formula	system	theory	remark	result
bare C54-TiSi2(001)	tricarbonyl(trimethylenemethane)ruthenium adsorbed on a full inhibitor layer of butylphosphonic acid (bound by BuPO3H2 → PC4H10O3* + H*; 3.8 per nm²), less one molecule per cell,, 1.57 nm² cell, gas at 10 Pa	transition-state theory on optB88-vdW//r²SCAN+rVV10	not checked against measurements; the slab has a lower form; with estimated vibrations	log10 of the equilibrium fractional coverage by the intact molecule at 250 °C, ignoring reactions -5.8
amorphous SiO2 with 4.1 OH/nm²	W(CO)6 adsorbed, 1.45 nm² cell, gas at 10 Pa	transition-state theory on r²SCAN+rVV10	not checked against measurements; one patch of a glass that a learned potential made; the slab has a lower form	log10 of the equilibrium fractional coverage by the intact molecule at 250 °C, ignoring reactions -7.3
amorphous Al2O3 with 7.2 OH/nm²	HfCl4 adsorbed on a full inhibitor layer of aniline (bound by aniline + OH* → C6H6N* + H2O; 4.5 per nm²), 1.11 nm² cell, gas at 10 Pa	transition-state theory on rev-vdW-DF2//r²SCAN+rVV10	not checked against measurements; one patch of a glass that a learned potential made; the slab has a lower form; with estimated vibrations	log10 of the equilibrium fractional coverage by the intact molecule at 250 °C, ignoring reactions -10.5
clean ruthenium (0001) surface	MoO2Cl2 adsorbed on a full inhibitor layer of butylphosphonic acid (bound by BuPO3H2 → PC4H10O3* + ½ H2; 5.7 per nm²), 1.57 nm² cell, gas at 10 Pa	transition-state theory on optB88-vdW//r²SCAN+rVV10	not checked against measurements; the adsorbed precursor is ionized, so this holds only at about one per cell; the reference layer relaxed to a lower form; with estimated vibrations	log10 of the equilibrium fractional coverage by the intact molecule at 400 °C, ignoring reactions -5.7
clean molybdenum (110) surface	bis(cyclopentadienyl)dihydridomolybdenum adsorbed on a full inhibitor layer of aniline (bound by aniline → C6H6N* + ½ H2; 2.6 per nm²), 1.54 nm² cell, gas at 10 Pa	transition-state theory on optB88-vdW//r²SCAN+rVV10	not checked against measurements; with estimated vibrations	log10 of the equilibrium fractional coverage by the intact molecule at 250 °C, ignoring reactions -5.7
clean tungsten (110) surface	MoCl5 adsorbed on a full inhibitor layer of dichlorodimethylsilane (bound by SiMe2Cl2 → SiC2H6* + 2 Cl*; 2.0 per nm²), less one molecule per cell,, 1.48 nm² cell, gas at 10 Pa	transition-state theory on r²SCAN+rVV10	not checked against measurements; the inhibitors move aside, over an unknown barrier; with estimated vibrations	log10 of the equilibrium fractional coverage by the intact molecule at 400 °C, ignoring reactions 0.0
amorphous Si3N4 with 4.3 NH2 and 4.3 NH per 100 Å² of surface	bis(tert-butylimido)bis(dimethylamido)molybdenum adsorbed on a full inhibitor layer of acetylacetone (enol) (bound by Hacac + NH2* → C5H7O2* + NH3; 3.4 per nm²), 1.16 nm² cell, gas at 10 Pa	transition-state theory on rev-vdW-DF2//r²SCAN+rVV10	not checked against measurements; crowded by its periodic images; one patch of a glass that a learned potential made; the slab has a lower form; with estimated vibrations	log10 of the equilibrium fractional coverage by the intact molecule at 250 °C, ignoring reactions -9.2
bare Cu(111)	imidazole adsorbed, 0.88 nm² cell, gas at 10 Pa	transition-state theory on optB88-vdW//r²SCAN+rVV10	not checked against measurements	log10 of the equilibrium fractional coverage by the intact molecule at 250 °C, ignoring reactions -4.8
amorphous HfO2 with 6.7 OH/nm²	HfI4 adsorbed on a full inhibitor layer of (dimethylamino)trimethylsilane (bound by SiMe3(NMe2) + H* → SiC3H9* + C2H7N; 2.5 per nm²), 1.19 nm² cell, gas at 10 Pa	transition-state theory on HSE06-D3(BJ)//r²SCAN+rVV10	not checked against measurements; one patch of a glass that a learned potential made; with estimated vibrations	log10 of the equilibrium fractional coverage by the intact molecule at 250 °C, ignoring reactions -0.2
clean TiN(100)	MoCl5 adsorbed on a full inhibitor layer of trimethoxy(phenyl)silane (bound by SiPh(OMe)3 → SiC8H11O2* + CH3O*; 1.1 per nm²), 1.78 nm² cell, gas at 10 Pa	transition-state theory on r²SCAN+rVV10	not checked against measurements; its electronic state is in doubt; with estimated vibrations	log10 of the equilibrium fractional coverage by the intact molecule at 400 °C, ignoring reactions 0.0
p(2×2) asymmetric-dimer structure of clean Si0.5Ge0.5(100)	PH3 adsorbed, 1.22 nm² cell, gas at 10 Pa	transition-state theory on r²SCAN+rVV10	not checked against measurements; one random arrangement of the alloy	log10 of the equilibrium fractional coverage by the intact molecule at 250 °C, ignoring reactions -0.3
clean cobalt (0001) surface	tetrakis(dimethylamido)hafnium adsorbed on a full inhibitor layer of aniline (bound by aniline → C6H6N* + ½ H2; 2.0 per nm²), less one molecule per cell,, 1.47 nm² cell, gas at 10 Pa	transition-state theory on optB88-vdW//r²SCAN+rVV10	not checked against measurements; it binds more strongly between the inhibitors; rates may be too high at low temperature; with estimated vibrations	log10 of the equilibrium fractional coverage by the intact molecule at 250 °C, ignoring reactions -3.2
amorphous WO3 with an OH density of 4.1 nm⁻², as a model of native W oxide	dichlorobis(cyclopentadienyl)hafnium adsorbed, 1.46 nm² cell, gas at 10 Pa	transition-state theory on HSE06-D3(BJ)//r²SCAN+rVV10	not checked against measurements; one patch of a glass that a learned potential made	log10 of the equilibrium fractional coverage by the intact molecule at 250 °C, ignoring reactions -2.8
amorphous TiO2 with 4.1 OH/nm²	tricarbonyl(trimethylenemethane)ruthenium adsorbed on a full inhibitor layer of trimethoxy(propyl)silane (bound by Si(nPr)(OMe)3 + H* → SiC5H13O2* + CH4O; 2.0 per nm²), less one molecule per cell,, 1.46 nm² cell, gas at 10 Pa	transition-state theory on optB88-vdW//r²SCAN+rVV10	not checked against measurements; one patch of a glass that a learned potential made; with estimated vibrations	log10 of the equilibrium fractional coverage by the intact molecule at 250 °C, ignoring reactions -4.5
Si(100)-(2×1):H with one H per dimer atom	B2H6 adsorbed, 1.18 nm² cell, gas at 10 Pa	transition-state theory on optB88-vdW//r²SCAN+rVV10	not checked against measurements	log10 of the equilibrium fractional coverage by the intact molecule at 250 °C, ignoring reactions -8.2